According to DFT-r2SCAN, Mg2BaSi2 [I4/mmm, no. 139] has a mean atoms-in-molecules (AIM) basin volume for Ba of 27.4 Å^3, a mean atoms-in-molecules (AIM) basin volume for Mg of 7.5 Å^3 and a mean atoms-in-molecules (AIM) basin volume for Si of 38.5 Å^3.
At the DFT-r2SCAN level, KYNb6F18 [R3] shows a nearest-neighbour Nb–F distance of 2.08 Å, a nearest-neighbour Y–F distance of 2.17 Å and a nearest-neighbour K–F distance of 2.91 Å.
According to r2SCAN+U, Nb2Co4O9 [P-3c1, no. 165] has a bulk-to-shear modulus ratio of 3.20, a longitudinal elastic wave velocity (vl) of 6.57 km s⁻¹, a S-wave velocity VS of 3.08 km s⁻¹, a Debye velocity of 3.47 km s⁻¹, a ΘD of 466 K and a κ_min of 1.4 W/(m·K).
According to DFT-r2SCAN, hollandite Ir4KO8 [C2/m, no. 12] has an ωp of 1.11 eV, an rms Fermi velocity ⟨v_F²⟩^(1/2) of 1.50 ×10⁵ m/s, a λ × ρ0 of 63.6 ×10⁻¹⁶ Ω m², a lowest free-carrier plasma energy of 0.40 eV, a largest principal plasma frequency of 1.43 eV and a resistivity scaling figure of merit ρλ for the best axis of 42.1 ×10⁻¹⁶ Ω m².
According to DFT-r2SCAN, InRh2Si [Pmmn, no. 59] has a formation enthalpy of -0.7 eV/atom.
At the DFT-r2SCAN level, PdBaGeSi2 [I4mm, no. 107] shows a bulk modulus B0 of 76 GPa.
At the r2SCAN+rVV10 level, ReNCl4 (rhenium nitride tetrachloride) [I4, no. 79] shows a formation enthalpy of -0.6 eV/atom.
According to DFT-r2SCAN, Ni7Zr2 [C2/m, no. 12] has a closest Ni–Ni contact distance of 2.32 Å and a nearest-neighbour Zr–Ni distance of 2.69 Å.
At the r2SCAN+rVV10 level, BiTmCl6 [C2, no. 5] (remark: 4f levels left out) shows a distance to the convex hull of 12 meV atom⁻¹, a crystal density of 4.11 g/cm^3 and a formation energy with SOC of -1.899 eV/atom.
At the r2SCAN+rVV10 shifted to the HSE06 gap level, CH3NH3SnI3 [Pm, no. 6] shows a theoretical absorption threshold measured from the band-gap energy of 0.07 eV, a direct-transition absorption onset at α = 10 × 10⁴ cm⁻¹ of 1.73 eV, an α_dir(589 nm) of 23 per μm and a theoretical maximum power conversion efficiency of a 0.5 μm thick solar cell from direct absorption of 24.2 %.
At the DFT-r2SCAN level, Ca10P6O24S [P-3, no. 147] shows a me* (∥ ab) of 1.4 m₀ and a c-axis electron effective mass of 0.60 m₀.
At the DFT-r2SCAN level, FeNiPd [I4mm] shows a mean atoms-in-molecules (AIM) basin volume for Fe of 10.8 Å^3, a mean atoms-in-molecules (AIM) basin volume for Ni of 11.7 Å^3 and a mean atoms-in-molecules (AIM) basin volume for Pd of 15.3 Å^3.